compound	case	method	remark	stable charge with the Fermi level at the VBM of amorphous In3GaZn2O8 [e]	stable charge with the Fermi level at the CBM of amorphous In3GaZn2O8 [e]
N-on-O substitutional defect near the amorphous Al₂O₃/amorphous In₃GaZn₂O₈ heterointerface	5.3 Å into the amorphous Al2O3 from interface 1, at a site bonded to 4 Al	HISS	one site in one model; shallow levels aren't counted	1	-1
near-interfacial Cu_i defect in an a-HfO₂/a-In₃GaZn₂O₈ stack	0.5 Å into the amorphous In3GaZn2O8 from interface 2, bonded to 4 O + 1 Zn at charge +3, bonded to 2 O + 1 Zn at charge +1	HISS	one site in one model; shallow levels aren't counted; includes a wider rearrangement of the stack	3	1